Relaxed structures from a DFT study of an adlayer of CH3 on Al-terminated NiAl(100)

They can include metastable forms and reference structures, such as a clean host or a free molecule. Learned potentials proposed many of the starting structures, and made any amorphous part.

A slab (Al48C11H33Ni36), relaxed in rev-vdW-DF2 with the first 48 atoms held:
128
Lattice="10.3862 0 0 -3.9947 9.5872 0 0 0 25" pbc="T T F"
Al 1.997 0.4 6
Al 5.992 1.198 6
Al -0.399 1.997 6
Al 3.595 2.796 6
Al 7.59 3.595 6
Al 1.198 4.394 6
Al 5.193 5.193 6
Al -1.198 5.992 6
Al 2.796 6.791 6
Al 6.791 7.59 6
Al 0.399 8.389 6
Al 4.394 9.188 6
Ni 0 0 7.44
Ni 3.995 0.799 7.44
Ni 7.989 1.598 7.44
Ni 1.598 2.397 7.44
Ni 5.593 3.196 7.44
Ni -0.799 3.995 7.44
Ni 3.196 4.794 7.44
Ni 7.19 5.593 7.44
Ni 0.799 6.392 7.44
Ni 4.794 7.19 7.44
Ni -1.598 7.989 7.44
Ni 2.397 8.788 7.44
Al 1.997 0.4 8.881
Al 5.992 1.198 8.881
Al -0.399 1.997 8.881
Al 3.595 2.796 8.881
Al 7.59 3.595 8.881
Al 1.198 4.394 8.881
Al 5.193 5.193 8.881
Al -1.198 5.992 8.881
Al 2.796 6.791 8.881
Al 6.791 7.59 8.881
Al 0.399 8.389 8.881
Al 4.394 9.188 8.881
Ni 0 0 10.321
Ni 3.995 0.799 10.321
Ni 7.989 1.598 10.321
Ni 1.598 2.397 10.321
Ni 5.593 3.196 10.321
Ni -0.799 3.995 10.321
Ni 3.196 4.794 10.321
Ni 7.19 5.593 10.321
Ni 0.799 6.392 10.321
Ni 4.794 7.19 10.321
Ni -1.598 7.989 10.321
Ni 2.397 8.788 10.321
Al 2.046 0.441 11.727
Al -0.406 2.034 11.733
Al 5.173 5.132 11.727
Al 2.76 6.783 11.733
Al 6.78 7.597 11.712
Al 4.414 9.175 11.713
Al 6.004 1.19 11.76
Al 3.594 2.797 11.771
Al 7.59 3.582 11.756
Al 1.187 4.402 11.758
Al -1.21 6 11.751
Al 0.412 8.394 11.756
Ni 0.092 0.103 13.06
Ni 7.124 5.574 13.127
Ni 4.734 7.066 13.06
Ni -1.607 8.058 13.127
Ni 4.039 0.8 13.217
Ni 8.014 1.567 13.197
Ni 1.579 2.438 13.218
Ni 5.609 3.155 13.217
Ni -0.818 4 13.195
Ni 3.151 4.795 13.218
Ni 0.786 6.407 13.195
Ni 2.435 8.777 13.197
Al 6.735 7.627 14.421
Al 4.55 9.084 14.417
Al 3.599 2.794 14.641
Al -1.259 6.032 14.56
Al 2.033 0.409 14.665
Al 6.049 1.161 14.695
Al -0.401 1.964 14.677
Al 7.603 3.596 14.665
Al 1.143 4.431 14.692
Al 5.197 5.157 14.665
Al 2.827 6.806 14.677
Al 0.403 8.376 14.665
C 5.809 8.244 16.132
C -2.016 6.536 16.324
H 7.353 6.153 16.364
H -2.053 7.622 16.364
H 4.924 8.834 16.446
C 9.677 1.563 16.627
C 3.297 2.994 16.581
C 7.928 3.747 16.63
C 3.077 7.243 16.627
H 5.65 7.286 16.62
C 0.389 8.018 16.63
H 6.631 8.758 16.622
C 2.142 0.396 16.682
C 5.997 1.195 16.692
C 0.872 4.612 16.666
C 5.252 5.06 16.682
H 8.628 1.281 16.767
H 2.315 2.616 16.826
H -1.41 4.001 16.774
H 3.269 4.046 16.826
H 0.558 6.953 16.774
H 2.934 8.32 16.768
H -0.015 5.203 16.901
H 3.179 0.591 16.959
H -0.113 0.758 17.024
H 5.47 4.028 16.958
H 4.049 7.002 17.025
H 5.064 0.763 17.057
H 1.553 1.194 17.123
H 6.036 2.222 17.057
H 0.754 3.639 17.15
H 7.349 4.508 17.129
H 4.288 5.298 17.123
H -0.537 8.259 17.129
H 6.82 0.647 17.175
H 4.025 2.509 17.235
H 7.741 2.82 17.162
H 1.724 5.092 17.151
H 5.981 5.685 17.207
H -1.522 6.207 17.246
H 1.172 8.547 17.162
H -2.149 9.069 17.207
H -0.532 2.422 17.275
H 2.352 6.749 17.275

A slab (Al48C12H36Ni36), relaxed in rev-vdW-DF2 with the first 48 atoms held:
132
Lattice="10.3862 0 0 -3.9947 9.5872 0 0 0 25" pbc="T T F"
Al 1.997 0.4 6
Al 5.992 1.198 6
Al -0.399 1.997 6
Al 3.595 2.796 6
Al 7.59 3.595 6
Al 1.198 4.394 6
Al 5.193 5.193 6
Al -1.198 5.992 6
Al 2.796 6.791 6
Al 6.791 7.59 6
Al 0.399 8.389 6
Al 4.394 9.188 6
Ni 0 0 7.44
Ni 3.995 0.799 7.44
Ni 7.989 1.598 7.44
Ni 1.598 2.397 7.44
Ni 5.593 3.196 7.44
Ni -0.799 3.995 7.44
Ni 3.196 4.794 7.44
Ni 7.19 5.593 7.44
Ni 0.799 6.392 7.44
Ni 4.794 7.19 7.44
Ni -1.598 7.989 7.44
Ni 2.397 8.788 7.44
Al 1.997 0.4 8.881
Al 5.992 1.198 8.881
Al -0.399 1.997 8.881
Al 3.595 2.796 8.881
Al 7.59 3.595 8.881
Al 1.198 4.394 8.881
Al 5.193 5.193 8.881
Al -1.198 5.992 8.881
Al 2.796 6.791 8.881
Al 6.791 7.59 8.881
Al 0.399 8.389 8.881
Al 4.394 9.188 8.881
Ni 0 0 10.321
Ni 3.995 0.799 10.321
Ni 7.989 1.598 10.321
Ni 1.598 2.397 10.321
Ni 5.593 3.196 10.321
Ni -0.799 3.995 10.321
Ni 3.196 4.794 10.321
Ni 7.19 5.593 10.321
Ni 0.799 6.392 10.321
Ni 4.794 7.19 10.321
Ni -1.598 7.989 10.321
Ni 2.397 8.788 10.321
Al 1.996 0.396 11.745
Al 5.995 1.203 11.744
Al -0.397 2.001 11.744
Al 3.592 2.792 11.744
Al 7.588 3.592 11.745
Al 1.202 4.399 11.745
Al 5.196 5.197 11.744
Al -1.201 5.987 11.744
Al 2.795 6.787 11.745
Al 6.794 7.595 11.745
Al 0.402 8.393 11.744
Al 4.391 9.183 11.744
Ni 10.368 0.007 13.155
Ni 3.998 0.798 13.159
Ni 8.008 1.589 13.156
Ni 1.597 2.4 13.153
Ni 5.574 3.203 13.155
Ni -0.795 3.993 13.159
Ni 3.214 4.785 13.156
Ni 7.19 5.596 13.153
Ni 0.781 6.399 13.155
Ni 4.797 7.189 13.159
Ni -1.579 7.981 13.156
Ni 2.396 8.792 13.153
Al 1.983 0.406 14.588
Al 6.005 1.196 14.603
Al 7.575 3.602 14.588
Al 1.212 4.391 14.603
Al 2.782 6.797 14.588
Al 6.804 7.587 14.603
Al -0.392 1.999 14.669
Al 3.591 2.793 14.661
Al 5.201 5.195 14.668
Al -1.203 5.988 14.661
Al 0.407 8.391 14.668
Al 4.39 9.184 14.661
C 2.266 0.176 16.519
C 5.759 1.428 16.544
C 7.858 3.372 16.518
C 0.965 4.623 16.544
C 3.065 6.568 16.519
C 6.558 7.819 16.544
C -0.098 1.845 16.64
C 3.309 2.933 16.63
C 5.495 5.04 16.639
C -1.485 6.128 16.63
C 0.701 8.236 16.639
C 4.108 9.324 16.63
H 7.959 2.308 16.674
H 5.631 2.489 16.701
H 3.166 5.504 16.674
H 0.838 5.684 16.701
H -1.628 8.7 16.674
H 6.43 8.88 16.701
H 3.201 0.658 16.772
H 4.852 0.917 16.843
H 2.293 2.634 16.843
H -1.593 3.854 16.772
H 0.058 4.113 16.843
H 7.886 5.83 16.844
H 3.999 7.05 16.772
H 5.651 7.309 16.842
H 3.092 9.026 16.843
H -0.188 0.809 16.946
H 0.908 2.171 16.86
H 5.405 4.005 16.946
H 6.501 5.367 16.859
H 0.611 7.2 16.945
H 1.707 8.562 16.859
H 8.229 0.764 16.954
H 3.435 3.96 16.954
H -1.359 7.155 16.954
H 1.522 0.529 17.218
H 6.539 1.105 17.217
H 7.115 3.725 17.218
H 1.745 4.3 17.217
H 2.321 6.921 17.218
H -3.049 7.496 17.217
H 3.939 2.336 17.275
H -0.749 2.408 17.295
H -0.854 5.532 17.276
H 4.843 5.604 17.294
H 4.738 8.728 17.276
H 0.05 8.799 17.294

A slab (Al48C12H36Ni36), relaxed in rev-vdW-DF2 with the first 48 atoms held:
132
Lattice="10.3862 0 0 -3.9947 9.5872 0 0 0 25" pbc="T T F"
Al 1.997 0.4 6
Al 5.992 1.198 6
Al -0.399 1.997 6
Al 3.595 2.796 6
Al 7.59 3.595 6
Al 1.198 4.394 6
Al 5.193 5.193 6
Al -1.198 5.992 6
Al 2.796 6.791 6
Al 6.791 7.59 6
Al 0.399 8.389 6
Al 4.394 9.188 6
Ni 0 0 7.44
Ni 3.995 0.799 7.44
Ni 7.989 1.598 7.44
Ni 1.598 2.397 7.44
Ni 5.593 3.196 7.44
Ni -0.799 3.995 7.44
Ni 3.196 4.794 7.44
Ni 7.19 5.593 7.44
Ni 0.799 6.392 7.44
Ni 4.794 7.19 7.44
Ni -1.598 7.989 7.44
Ni 2.397 8.788 7.44
Al 1.997 0.4 8.881
Al 5.992 1.198 8.881
Al -0.399 1.997 8.881
Al 3.595 2.796 8.881
Al 7.59 3.595 8.881
Al 1.198 4.394 8.881
Al 5.193 5.193 8.881
Al -1.198 5.992 8.881
Al 2.796 6.791 8.881
Al 6.791 7.59 8.881
Al 0.399 8.389 8.881
Al 4.394 9.188 8.881
Ni 0 0 10.321
Ni 3.995 0.799 10.321
Ni 7.989 1.598 10.321
Ni 1.598 2.397 10.321
Ni 5.593 3.196 10.321
Ni -0.799 3.995 10.321
Ni 3.196 4.794 10.321
Ni 7.19 5.593 10.321
Ni 0.799 6.392 10.321
Ni 4.794 7.19 10.321
Ni -1.598 7.989 10.321
Ni 2.397 8.788 10.321
Al 1.994 0.394 11.744
Al 5.99 1.194 11.744
Al -0.397 2.002 11.745
Al 3.598 2.8 11.743
Al 7.587 3.59 11.744
Al 1.196 4.39 11.744
Al 5.196 5.198 11.745
Al -1.196 5.996 11.743
Al 2.793 6.786 11.744
Al 6.788 7.586 11.744
Al 0.402 8.394 11.745
Al 4.396 9.192 11.743
Ni 10.382 0 13.153
Ni 3.976 0.809 13.155
Ni 7.99 1.594 13.16
Ni 1.618 2.39 13.156
Ni 5.588 3.196 13.153
Ni -0.817 4.005 13.155
Ni 3.196 4.79 13.16
Ni 7.211 5.586 13.156
Ni 0.795 6.392 13.153
Ni 4.775 7.201 13.155
Ni -1.597 7.985 13.16
Ni 2.417 8.781 13.156
Al 5.98 1.203 14.592
Al -0.384 1.994 14.596
Al 1.187 4.399 14.592
Al 5.209 5.189 14.595
Al 6.779 7.594 14.592
Al 0.415 8.385 14.596
Al 1.994 0.395 14.654
Al 3.606 2.798 14.68
Al 7.586 3.591 14.655
Al -1.188 5.993 14.68
Al 2.793 6.787 14.654
Al 4.405 9.189 14.68
C 6.219 0.969 16.53
C -0.673 2.23 16.529
C 1.425 4.165 16.53
C 4.92 5.425 16.528
C 7.018 7.36 16.53
C 0.126 8.621 16.529
C 1.678 0.545 16.616
C 7.27 3.741 16.617
C 2.477 6.936 16.616
H 3.994 0.096 16.677
C 3.869 2.657 16.659
H 1.55 3.103 16.683
H -0.799 3.292 16.676
C -0.924 5.852 16.659
H 7.142 6.298 16.683
H 4.793 6.488 16.676
C 4.669 9.048 16.659
H 2.348 9.494 16.683
H 0.659 0.241 16.803
H 7.127 1.477 16.828
H 8.791 1.729 16.791
H 6.251 3.436 16.804
H 2.333 4.672 16.828
H 3.997 4.924 16.791
H 1.458 6.632 16.804
H -2.46 7.868 16.828
H -0.796 8.12 16.792
H 1.784 1.576 16.934
H 4.878 2.959 16.901
H 7.376 4.772 16.934
H 0.085 6.154 16.901
H 2.583 7.967 16.934
H 5.678 9.35 16.902
H 3.742 1.629 16.981
H -1.052 4.824 16.982
H 4.541 8.02 16.982
H 5.438 1.292 17.201
H 0.083 1.9 17.227
H 0.644 4.487 17.201
H 5.675 5.095 17.227
H 6.237 7.683 17.201
H 0.882 8.291 17.227
H 8.017 0.053 17.293
H 3.224 3.249 17.292
H 7.893 3.155 17.28
H -1.57 6.445 17.293
H 3.099 6.351 17.28
H -1.695 9.546 17.28

A slab (Al48C12H36Ni36), relaxed in rev-vdW-DF2 with the first 48 atoms held:
132
Lattice="10.3862 0 0 -3.9947 9.5872 0 0 0 25" pbc="T T F"
Al 1.997 0.4 6
Al 5.992 1.198 6
Al -0.399 1.997 6
Al 3.595 2.796 6
Al 7.59 3.595 6
Al 1.198 4.394 6
Al 5.193 5.193 6
Al -1.198 5.992 6
Al 2.796 6.791 6
Al 6.791 7.59 6
Al 0.399 8.389 6
Al 4.394 9.188 6
Ni 0 0 7.44
Ni 3.995 0.799 7.44
Ni 7.989 1.598 7.44
Ni 1.598 2.397 7.44
Ni 5.593 3.196 7.44
Ni -0.799 3.995 7.44
Ni 3.196 4.794 7.44
Ni 7.19 5.593 7.44
Ni 0.799 6.392 7.44
Ni 4.794 7.19 7.44
Ni -1.598 7.989 7.44
Ni 2.397 8.788 7.44
Al 1.997 0.4 8.881
Al 5.992 1.198 8.881
Al -0.399 1.997 8.881
Al 3.595 2.796 8.881
Al 7.59 3.595 8.881
Al 1.198 4.394 8.881
Al 5.193 5.193 8.881
Al -1.198 5.992 8.881
Al 2.796 6.791 8.881
Al 6.791 7.59 8.881
Al 0.399 8.389 8.881
Al 4.394 9.188 8.881
Ni 0 0 10.321
Ni 3.995 0.799 10.321
Ni 7.989 1.598 10.321
Ni 1.598 2.397 10.321
Ni 5.593 3.196 10.321
Ni -0.799 3.995 10.321
Ni 3.196 4.794 10.321
Ni 7.19 5.593 10.321
Ni 0.799 6.392 10.321
Ni 4.794 7.19 10.321
Ni -1.598 7.989 10.321
Ni 2.397 8.788 10.321
Al 2 0.403 11.744
Al 5.996 1.204 11.745
Al -0.401 1.994 11.743
Al 3.592 2.791 11.745
Al 7.593 3.599 11.744
Al 1.202 4.399 11.745
Al 5.191 5.189 11.743
Al -1.201 5.987 11.745
Al 2.799 6.795 11.744
Al 6.795 7.595 11.745
Al 0.398 8.385 11.743
Al 4.391 9.182 11.745
Ni 0 0.006 13.16
Ni 4.013 0.787 13.155
Ni 7.996 1.598 13.153
Ni 1.577 2.402 13.155
Ni 5.592 3.201 13.16
Ni -0.781 3.982 13.155
Ni 3.203 4.793 13.153
Ni 7.17 5.598 13.155
Ni 0.799 6.397 13.16
Ni 4.812 7.178 13.155
Ni -1.591 7.989 13.153
Ni 2.376 8.794 13.155
Al 2.008 0.395 14.592
Al 5.994 1.203 14.648
Al 3.579 2.799 14.595
Al 7.601 3.591 14.592
Al 1.201 4.399 14.648
Al -1.214 5.995 14.595
Al 2.807 6.786 14.592
Al 6.793 7.594 14.648
Al 4.378 9.191 14.595
Al -0.412 1.996 14.686
Al 5.181 5.192 14.686
Al 0.387 8.388 14.687
C 1.784 0.628 16.531
C 3.883 2.561 16.525
C 7.377 3.824 16.531
C -0.911 5.757 16.525
C 2.583 7.02 16.53
C 4.682 8.953 16.525
C 6.325 1.049 16.606
C 1.531 4.245 16.606
C 7.124 7.441 16.606
H 4.01 1.498 16.67
H 1.656 1.689 16.685
C -0.663 2.132 16.671
H -0.783 4.694 16.67
H 7.249 4.885 16.686
C 4.929 5.328 16.671
H 4.809 7.89 16.67
H 2.455 8.081 16.685
C 0.136 8.524 16.671
H 0.883 0.116 16.84
H 7.346 1.353 16.779
H 4.808 3.061 16.779
H 6.475 3.311 16.84
H 2.553 4.548 16.779
H 0.015 6.256 16.779
H 1.681 6.507 16.839
H -2.241 7.744 16.779
H 5.607 9.452 16.779
H 6.223 0.018 16.922
H 8.715 1.835 16.925
H 1.429 3.214 16.922
H 3.921 5.031 16.925
H 7.022 6.409 16.922
H -0.872 8.227 16.926
H -0.526 3.158 16.997
H 5.067 6.354 16.997
H 0.274 9.55 16.997
H 2.574 0.311 17.193
H 3.134 2.891 17.231
H 8.166 3.507 17.193
H -1.66 6.087 17.231
H 3.373 6.703 17.193
H 3.933 9.283 17.231
H -0.014 1.534 17.295
H 5.709 1.634 17.278
H 5.579 4.73 17.295
H 0.916 4.829 17.278
H 0.785 7.926 17.295
H 6.508 8.025 17.278

A slab (Al48C12H36Ni36), relaxed in rev-vdW-DF2 with the first 48 atoms held:
132
Lattice="10.3862 0 0 -3.9947 9.5872 0 0 0 25" pbc="T T F"
Al 1.997 0.4 6
Al 5.992 1.198 6
Al -0.399 1.997 6
Al 3.595 2.796 6
Al 7.59 3.595 6
Al 1.198 4.394 6
Al 5.193 5.193 6
Al -1.198 5.992 6
Al 2.796 6.791 6
Al 6.791 7.59 6
Al 0.399 8.389 6
Al 4.394 9.188 6
Ni 0 0 7.44
Ni 3.995 0.799 7.44
Ni 7.989 1.598 7.44
Ni 1.598 2.397 7.44
Ni 5.593 3.196 7.44
Ni -0.799 3.995 7.44
Ni 3.196 4.794 7.44
Ni 7.19 5.593 7.44
Ni 0.799 6.392 7.44
Ni 4.794 7.19 7.44
Ni -1.598 7.989 7.44
Ni 2.397 8.788 7.44
Al 1.997 0.4 8.881
Al 5.992 1.198 8.881
Al -0.399 1.997 8.881
Al 3.595 2.796 8.881
Al 7.59 3.595 8.881
Al 1.198 4.394 8.881
Al 5.193 5.193 8.881
Al -1.198 5.992 8.881
Al 2.796 6.791 8.881
Al 6.791 7.59 8.881
Al 0.399 8.389 8.881
Al 4.394 9.188 8.881
Ni 0 0 10.321
Ni 3.995 0.799 10.321
Ni 7.989 1.598 10.321
Ni 1.598 2.397 10.321
Ni 5.593 3.196 10.321
Ni -0.799 3.995 10.321
Ni 3.196 4.794 10.321
Ni 7.19 5.593 10.321
Ni 0.799 6.392 10.321
Ni 4.794 7.19 10.321
Ni -1.598 7.989 10.321
Ni 2.397 8.788 10.321
Al 1.994 0.395 11.745
Al 5.994 1.201 11.745
Al -0.396 2.001 11.744
Al 3.594 2.792 11.744
Al 7.587 3.59 11.745
Al 1.201 4.396 11.745
Al 5.197 5.197 11.744
Al -1.2 5.988 11.744
Al 2.793 6.786 11.745
Al 6.793 7.592 11.745
Al 0.403 8.393 11.744
Al 4.392 9.184 11.744
Ni 10.375 0.013 13.156
Ni 3.991 0.797 13.154
Ni 8.004 1.585 13.156
Ni 1.601 2.393 13.159
Ni 5.581 3.209 13.156
Ni -0.803 3.992 13.154
Ni 3.21 4.781 13.156
Ni 7.194 5.589 13.159
Ni 0.787 6.405 13.155
Ni 4.79 7.188 13.154
Ni -1.583 7.977 13.156
Ni 2.4 8.784 13.159
Al 2.004 0.39 14.609
Al 5.979 1.21 14.589
Al 7.596 3.585 14.609
Al 1.186 4.406 14.589
Al 2.803 6.781 14.609
Al 6.778 7.602 14.589
Al -0.397 2.002 14.66
Al 3.596 2.79 14.664
Al 5.195 5.198 14.66
Al -1.198 5.986 14.664
Al 0.402 8.394 14.66
Al 4.395 9.182 14.664
C 6.306 1.021 16.517
C 1.513 4.216 16.517
C 7.105 7.412 16.517
C 1.706 0.515 16.555
C -0.625 2.2 16.63
C 3.863 2.572 16.632
C 7.299 3.711 16.555
C 4.967 5.396 16.63
C -0.931 5.767 16.631
C 2.505 6.907 16.555
C 0.174 8.591 16.631
C 4.662 8.963 16.631
H 0.68 0.223 16.723
H 7.323 1.349 16.677
H 6.273 3.418 16.722
H 2.529 4.545 16.677
H 1.479 6.614 16.723
H -2.264 7.74 16.677
H 3.936 1.515 16.845
H 1.444 3.163 16.751
H -0.858 4.71 16.844
H 7.037 6.359 16.752
H 4.734 7.906 16.844
H 2.243 9.554 16.752
H 4.053 0.055 16.852
H 1.835 1.544 16.867
H 4.793 3.039 16.93
H -0.741 3.251 16.852
H 7.428 4.74 16.867
H 0 6.235 16.93
H 4.852 6.447 16.852
H 2.634 7.935 16.867
H 5.593 9.431 16.93
H 8.865 1.683 16.957
H 4.071 4.879 16.957
H -0.722 8.075 16.957
H 5.685 1.549 17.227
H 7.903 3.106 17.213
H 0.891 4.744 17.227
H 3.11 6.302 17.213
H 6.484 7.94 17.227
H -1.684 9.498 17.213
H 0.173 1.846 17.268
H 3.103 2.964 17.296
H 5.765 5.042 17.268
H -1.69 6.16 17.296
H 0.972 8.238 17.268
H 3.902 9.355 17.296

A slab (Al48C13H39Ni36), relaxed in rev-vdW-DF2 with the first 48 atoms held:
136
Lattice="10.3862 0 0 -3.9947 9.5872 0 0 0 25" pbc="T T F"
Al 1.997 0.4 6
Al 5.992 1.198 6
Al -0.399 1.997 6
Al 3.595 2.796 6
Al 7.59 3.595 6
Al 1.198 4.394 6
Al 5.193 5.193 6
Al -1.198 5.992 6
Al 2.796 6.791 6
Al 6.791 7.59 6
Al 0.399 8.389 6
Al 4.394 9.188 6
Ni 0 0 7.44
Ni 3.995 0.799 7.44
Ni 7.989 1.598 7.44
Ni 1.598 2.397 7.44
Ni 5.593 3.196 7.44
Ni -0.799 3.995 7.44
Ni 3.196 4.794 7.44
Ni 7.19 5.593 7.44
Ni 0.799 6.392 7.44
Ni 4.794 7.19 7.44
Ni -1.598 7.989 7.44
Ni 2.397 8.788 7.44
Al 1.997 0.4 8.881
Al 5.992 1.198 8.881
Al -0.399 1.997 8.881
Al 3.595 2.796 8.881
Al 7.59 3.595 8.881
Al 1.198 4.394 8.881
Al 5.193 5.193 8.881
Al -1.198 5.992 8.881
Al 2.796 6.791 8.881
Al 6.791 7.59 8.881
Al 0.399 8.389 8.881
Al 4.394 9.188 8.881
Ni 0 0 10.321
Ni 3.995 0.799 10.321
Ni 7.989 1.598 10.321
Ni 1.598 2.397 10.321
Ni 5.593 3.196 10.321
Ni -0.799 3.995 10.321
Ni 3.196 4.794 10.321
Ni 7.19 5.593 10.321
Ni 0.799 6.392 10.321
Ni 4.794 7.19 10.321
Ni -1.598 7.989 10.321
Ni 2.397 8.788 10.321
Al 2 0.358 11.703
Al -0.418 1.986 11.703
Al 3.603 2.818 11.694
Al 7.551 3.587 11.723
Al 5.231 5.219 11.728
Al -1.173 6.006 11.749
Al 2.793 6.824 11.748
Al 5.991 1.187 11.752
Al 1.193 4.391 11.782
Al 6.789 7.579 11.756
Al 0.406 8.372 11.76
Al 4.387 9.188 11.759
Ni 1.611 2.317 13.021
Ni -0.942 3.946 13.081
Ni 3.306 4.88 13.093
Ni 3.985 0.798 13.16
Ni 7.963 1.589 13.198
Ni 5.573 3.204 13.166
Ni 7.265 5.603 13.191
Ni 0.842 6.398 13.249
Ni 4.786 7.219 13.228
Ni -1.608 7.988 13.213
Ni 2.393 8.781 13.238
Ni 6.397 9.56 13.197
Al -0.296 2.041 14.448
Al 3.49 2.823 14.416
Al 2.004 0.483 14.546
Al 5.945 1.228 14.639
H 2.012 4.622 14.647
Al 5.258 5.222 14.551
Al 0.385 8.44 14.611
Al 7.541 3.564 14.67
H 0.389 4.26 14.719
Al -1.188 5.969 14.661
Al 6.825 7.651 14.708
Al 4.408 9.249 14.65
C 1.047 5.159 14.823
Al 2.843 6.868 14.821
H 1.017 5.475 15.858
H 4.408 3.406 16.046
H 9.104 1.923 16.146
H -1.488 9.248 16.301
C 3.375 3.481 16.447
H 3.188 4.551 16.507
C 5.555 5.519 16.484
C 0.109 7.987 16.536
C 5.712 1.063 16.617
C -0.299 2.179 16.583
H -1.172 4.398 16.62
C -1.134 5.478 16.613
H 6.622 5.634 16.646
C 4.253 9.112 16.635
C 2.437 0.671 16.718
C 7.259 3.351 16.667
H 5.11 6.489 16.655
H -0.908 7.642 16.679
C 6.993 8.039 16.694
H 5.406 0.05 16.825
H 6.195 3.209 16.827
H 0.721 7.13 16.752
H -3.626 9.095 16.836
H 3.48 0.911 16.924
Al 1.672 2.482 16.871
C 2.726 6.619 16.886
H 3.201 9.05 16.881
H 4.708 8.205 17.021
H 4.981 1.742 17.059
H 7.747 2.485 17.11
H -2.405 7.848 17.112
H 8.65 0.352 17.225
H 6.628 1.219 17.169
H -0.137 1.302 17.23
H -0.572 3.016 17.232
H 5.171 4.834 17.241
H -1.978 5.843 17.21
H -0.231 5.754 17.157
H 1.998 5.865 17.219
H 7.539 4.197 17.28
H 6.319 7.489 17.344
H 0.296 8.699 17.339
H 3.654 6.352 17.388
H 2.415 7.553 17.356
H 3.621 3.147 17.472
H 1.956 0.392 17.674
C 1.494 3.063 18.765
H 1.274 4.143 18.84
H 0.682 2.542 19.298
H 2.42 2.898 19.342

A slab (Al48C14H42Ni36), relaxed in rev-vdW-DF2 with the first 48 atoms held:
140
Lattice="10.3862 0 0 -3.9947 9.5872 0 0 0 25" pbc="T T F"
Al 1.997 0.4 6
Al 5.992 1.198 6
Al -0.399 1.997 6
Al 3.595 2.796 6
Al 7.59 3.595 6
Al 1.198 4.394 6
Al 5.193 5.193 6
Al -1.198 5.992 6
Al 2.796 6.791 6
Al 6.791 7.59 6
Al 0.399 8.389 6
Al 4.394 9.188 6
Ni 0 0 7.44
Ni 3.995 0.799 7.44
Ni 7.989 1.598 7.44
Ni 1.598 2.397 7.44
Ni 5.593 3.196 7.44
Ni -0.799 3.995 7.44
Ni 3.196 4.794 7.44
Ni 7.19 5.593 7.44
Ni 0.799 6.392 7.44
Ni 4.794 7.19 7.44
Ni -1.598 7.989 7.44
Ni 2.397 8.788 7.44
Al 1.997 0.4 8.881
Al 5.992 1.198 8.881
Al -0.399 1.997 8.881
Al 3.595 2.796 8.881
Al 7.59 3.595 8.881
Al 1.198 4.394 8.881
Al 5.193 5.193 8.881
Al -1.198 5.992 8.881
Al 2.796 6.791 8.881
Al 6.791 7.59 8.881
Al 0.399 8.389 8.881
Al 4.394 9.188 8.881
Ni 0 0 10.321
Ni 3.995 0.799 10.321
Ni 7.989 1.598 10.321
Ni 1.598 2.397 10.321
Ni 5.593 3.196 10.321
Ni -0.799 3.995 10.321
Ni 3.196 4.794 10.321
Ni 7.19 5.593 10.321
Ni 0.799 6.392 10.321
Ni 4.794 7.19 10.321
Ni -1.598 7.989 10.321
Ni 2.397 8.788 10.321
Al 2.049 0.429 11.733
Al 5.952 1.224 11.723
Al -0.407 1.999 11.748
Al 7.572 3.597 11.711
Al 6.823 7.574 11.664
Al 3.573 2.813 11.794
Al 1.183 4.367 11.774
Al 5.155 5.167 11.762
Al -1.157 5.992 11.765
Al 2.791 6.805 11.787
Al 0.417 8.36 11.76
Al 4.4 9.209 11.822
Ni 4.889 7.179 13.023
Ni 7.912 1.667 13.083
Ni 7.213 5.556 13.072
Ni 2.336 8.897 13.07
Ni -3.872 9.581 13.051
Ni 4.021 0.785 13.247
Ni 5.565 3.199 13.233
Ni -0.858 3.957 13.204
Ni -1.547 8.028 13.16
Ni 1.547 2.376 13.276
Ni 3.14 4.788 13.256
Ni 0.837 6.295 13.328
Al 6.761 7.621 14.366
Al -0.603 1.685 14.605
Al 5.382 5.264 14.635
Al -1.34 6.032 14.634
Al 2.01 0.397 14.69
Al 6.077 1.142 14.673
Al 3.613 2.774 14.678
Al 7.597 3.557 14.652
Al 0.417 8.364 14.663
Al 0.971 4.234 14.769
H 3.275 5.692 14.778
C 2.236 6.192 14.842
H 2.604 7.236 14.836
H 1.952 5.981 15.883
H 8.372 0.618 16.412
C 9.448 0.819 16.375
H 5.953 9.426 16.393
C -2.056 6.526 16.471
C 3.768 3.309 16.612
C 7.829 3.561 16.632
H 7.335 6.063 16.591
H -2.159 7.616 16.573
C 0.587 7.922 16.605
C 2.036 0.565 16.71
C 5.955 1.025 16.662
H 3.418 4.358 16.677
C 0.724 4.155 16.751
H 0.413 6.855 16.773
H 3.709 7.99 16.761
H 4.827 3.254 16.884
H 1.603 8.136 16.941
H 4.927 0.79 16.958
H 1.516 1.495 16.97
H 8.044 2.558 17.003
H -1.74 4.203 16.955
H 6.591 0.23 17.073
H 3.073 0.627 17.058
H 0.293 3.196 17.066
H 6.925 3.91 17.142
H 0.019 4.928 17.082
H 6.23 1.948 17.172
H -2.465 9.314 17.208
H 9.728 1.359 17.287
H 1.637 4.307 17.337
Al 5.066 5.812 17.266
H -0.101 8.463 17.262
H 3.202 2.744 17.361
H -1.476 6.212 17.352
C 3.991 7.414 17.65
H 3.078 7.142 18.206
H 4.578 8.075 18.313
C 5.748 4.994 18.933
H 5.826 3.899 18.965
H 6.732 5.41 19.201
H 6.861 8.102 19.205
H 4.591 0.246 19.407
H -1.836 7.565 19.399
H -0.323 1.766 19.517
H 4.205 1.982 19.5
H 0.983 2.977 19.479
Al 2.006 0.573 19.652
H 5.04 5.306 19.721
C -2.589 8.285 19.758
C 3.919 0.985 19.871
C 0.68 2.008 19.904
H -2.8 8.024 20.81
H 4.15 0.98 20.952
H 0.558 2.172 20.991
